Computed values

DFT-HSE06 gives CdO₄Sc₂ (space group Fd3̄m, No. 227) a theoretical Eg^dir of 4.49 eV and a theoretical SOC-corrected band gap of 4.48 eV.
r2SCAN+rVV10 gives Cs₂HgSiTe₄ (space group Fddd, No. 70) a bulk modulus B of 13 GPa.
r2SCAN with the gap of HSE06, with independent particles predicts that Ba3GaN3HF (space group Cc) has a film extinction coefficient at 193 nm of 1.04 and a film RI at 193 nm of 2.12.
DFT-PBEsol predicts that O₁₆Se₇Sr₂ (space group P1, No. 1) has a bulk modulus B of 11 GPa.
r2SCAN+rVV10 predicts that AsN₂Na (space group I4̄2d, No. 122) has a ΔEf of -0.2 eV per atom.
DFT-r2SCAN predicts that CaNbO₃ (space group Pnma, No. 62) has a difference in %R between polarizations (λ = 633 nm) of 35 points and an a* − b* of 32.
an optimally tuned hybrid (PBE-based) gives BONH2 (space group P21/c) a theoretical lowest direct band gap minus fundamental band gap from the optimally tuned hybrid of 0.00 eV, an optimally tuned short-range exact-exchange fraction of 38.8 % and a second central moment of the Wannier function used in the tuning procedure of 1.12 Å².
r2SCAN+DMFT at 600 K with a fixed double counting, paramagnetic, with an assumed rate for phonons gives LiNi4O5 (space group C2/m) (double counting: fixed, bands: r2scan, kelvin: 600) a paramagnetic ρ_DMFT(600 K) of 330 μΩ·cm.
DFT-r2SCAN predicts that Ba2MgTaO6 (space group Fm-3m) has a ΔEf of -3.0 eV per atom.
DFT-r2SCAN predicts that Bi₅LiLu₄MgPt₄ (space group P3m1, No. 156) has a magnetic moment per atom of 0.0 μB/atom.
DFT-r2SCAN predicts that a C₄Hf₃Y(221) slab (space group Pm3̄m, No. 221) has a surface energy σ of 2.0 J/m2.
full matrix elements in PBEsol, on HSE06's bands predicts that Ba₂SSn₄Te₅ (space group P3̄m1, No. 164) (carriers: both) has a mobility of electrons from a full-matrix-element calculation of 220 cm²/(V s) and a μp (full-matrix-element calculation) of 290 cm²/(V s).